DFT results

Ca9Ge2S8(010) surface (No. 8) by r2SCAN meta-GGA -> surface energy σ 0.51 J/m^2
HfCa2GeO6 (No. 14) by HSE06 hybrid DFT -> atomic volume 11.5 Å^3/atom
B5CN4 (No. 51) by r2SCAN meta-GGA -> D_calc 3.36 g/cm^3, energy above the convex hull of competing phases 133 meV per atom, E_coh 6.76 eV atom⁻¹, D(EF) 0.03 per eV per atom
Ba3PtO4 (Cmm2) by HSEsol -> atomic volume 18.0 Å^3/atom
C15b Cu5Zr, face: (1 0 0) by a learned potential, on slabs that it relaxed and DFT didn't -> weighted surface energy ⟨γ⟩ from the Wulff construction (slabs optimised with an ML potential, not with DFT) 2.03 J/m^2, Wulff area fraction of the main facet family from slabs relaxed with a machine-learning potential but not with DFT 31 %, equilibrium morphology flatness from MLFF-optimised slabs without DFT re-optimisation 1, elongation of the Wulff construction from slabs optimized with a machine learning interatomic potential but not with DFT 1, sphericity Ψ of the Wulff construction from slabs optimized with a machine-learned interatomic potential and not with DFT 0.98, relative area of the {100} form in the equilibrium morphology (slabs optimised with a machine-learning force field, not by DFT) 10 %
Pt5HgBa12O18(110) surface (No. 2) by r2SCAN meta-GGA -> surface energy σ 0.72 J/m^2
BeCdSi2N4 (No. 82) by HSE06 hybrid DFT -> atomic volume 10.0 Å^3/atom
AlCsTe2(130) surface (No. 15) by r2SCAN meta-GGA -> surface energy σ 0.14 J/m^2
Pt6CsTe2 (No. 69) by r2SCAN+rVV10 -> atomic volume 22.6 Å^3/atom
ordered WTe1.5Se0.5 (No. 31) by r2SCAN+rVV10 -> G 24 GPa, modulus of elasticity 61 GPa
TlCa5Co2(SeO3)8 (C2) by r2SCAN+U -> calculated band-gap energy (incl. SOC) 1.35 eV
GeSi2N4(10-10) surface (No. 176) by r2SCAN meta-GGA -> surface energy σ 1.70 J/m^2
Gd2O3 (No. 166) by r2SCAN meta-GGA -> bulk elastic modulus 132 GPa [expt.: Gd2O3 (C-type cubic, Ia-3): bulk modulus 118 GPa (Birch-Murnaghan fit with B0' = 13.9, high-pressure XRD)]
Pd2MgCa2(112) surface (No. 71) by learned potential, on a structure that it relaxed and DFT didn't -> hydrogen adsorption energy predicted by a machine-learning interatomic potential on a structure optimised by the potential rather than by DFT -0.45 eV, adsorption energy of CO predicted by a machine-learned interatomic potential on its own optimized structure, with no DFT optimization -0.66 eV, MLIP adsorption energy of H relative to that of CO (MLIP-relaxed structure, no DFT relaxation) 0.21 eV
Al8C3N4 (No. 166) by r2SCAN meta-GGA -> calculated electronic band gap 0.00 eV
Ca3Sr2Si2N6(10-1) surface (No. 12) by r2SCAN meta-GGA -> surface energy σ 1.03 J/m^2